Simulation summary

Ba$_2$Pt$_4$CuIn$_3$ (space group P$\bar{4}$m2)
functional: r2SCAN
formation energy: -0.66 eV per atom

Fr2SiTe4 (space group C2/m)
functional: r2SCAN+rVV10
formation energy: -0.72 eV per atom

ordered Cs$_{0.25}$Na$_{0.75}$HgF$_3$ (space group Im$\bar{3}$)
functional: r2SCAN
formation energy: -2.12 eV per atom

La$_5$Ni$_2$Cu$_5$ (space group C2/m)
functional: r2SCAN
formation energy: -0.17 eV per atom